Computed values

Within r2SCAN+U with spin-orbit coupling, Li2Mn2(SO4)3 (space group Pbcn, orthorhombic) is found to have a canting angle of the magnetic moments of 0.13 degrees and a net canted moment per magnetic ion of 0.011 μ_B.
Within r2SCAN+U with spin-orbit coupling, MnThO3 (space group Pnma, orthorhombic) is found to have a canting angle of the magnetic moments of 0.51 degrees and a net canted moment per magnetic ion of 0.041 μ_B.
Within r2SCAN+U with spin-orbit coupling, Sr2CrOsO6 (space group P4/nnc, tetragonal) is found to have a canting angle of the magnetic moments of 1.99 degrees and a net canted moment per magnetic ion of 0.084 μ_B.
FeO3 (space group I222, orthorhombic) was studied in r2SCAN+U with spin-orbit coupling, where its canting angle of the magnetic moments equals 0.44 degrees and its net canted moment per magnetic ion equals 0.036 μ_B.